Formula & Symmetry & Case & Theory & Remark & Smallest-magnitude principal value of the ⁷⁷Se hyperfine tensor [MHz] & Selenium-77 hyperfine interaction tensor eigenvalue with the second-largest absolute value [MHz] & Selenium-77 hyperfine interaction tensor eigenvalue with the largest absolute value [MHz] \\
\hline
diamond cubic Si & Fd-3m & Se on Si's site next to a vacancy of Si, charge +1, spin 1/2, about Cs symmetry, nucleus: Se with 3 Si at 2.43 to 2.44 Å, part of the defect, 3.9 Å from the atom with the most spin & HSE06 & rough, as it's sensitive to the k-mesh; the isotropic part lacks core polarization; in a test radical the isotropic part was over 25% off the all-electron value & 15.2 & 15.8 & 18.0 \\